Formula	Space group	Theory	Shear modulus μ [GPa]	Young's modulus [GPa]	Poisson's ratio	D_calc [g cm⁻³]	Bulk modulus (K) [GPa]	Universal elastic anisotropy (AU)
Sc2PtSn2	C2/m, No. 12	r2SCAN	37.2	98.8	0.33	8.02	95.0	0.81
Zr5Pb3O	P63/mcm, No. 193	r2SCAN	48.7	129	0.32	9.84	119	0.32
Hf2TiNi4Sb4	I-42m, No. 121	r2SCAN	71.2	179	0.26	8.81	123	0.01
YAsO3	R3m, No. 160	r2SCAN	21.8	59.5	0.37	4.05	61.8	1.5